* Nb2PdSe6 (#12): HISS density of states within about 0.4 eV of the Fermi level 0.127 states/eV per atom
* ZnRhSc2 (#225): TASK density of states within about 0.4 eV of the Fermi level 0.519 states/eV per atom
* W2TaS3Se3 (#8), sheet, 2L: mBEEF density of states within about 0.2 eV of the Fermi level 0.343 states/eV per atom
* W9Nb3S16Cl2Te6 (#143), near pair: r²SCAN+D3(BJ) (remark: doubtful: the cells may differ in a second way, such as a distortion that only some of them made, so their differences needn't come from the stated change) interaction energy of the pair (negative for attraction) 0.703 eV
* θ-MnN (I4/mmm), Mg substituting for Mn, 1 in 16: DFT (r2SCAN) substitution energy -0.96 eV
* Zr4HfSe10 (#12), neutral vacancy on the Se sublattice (V_{Se}) (site 1 of 5), calculated in a cell of 30 atoms: DFT (LDA) net spin moment of the cell 0.000 μB, largest spin moment on one atom 0.000 μB
* Fe3MnHf4 (#123), neutral vacancy on the Hf sublattice (V_{Hf}) (next to 4 Fe and 4 Mn), 32-atom cell, chemical potentials of the pure elements: DFT (PBEsol) defect formation energy 4.72 eV
* (001)-oriented VTi2C2 surface (#12), thickness t = 22.1 Å: BEEF-vdW (remark: doubtful: it includes the strain energy of another functional's geometry) surface energy 2.46 J/m2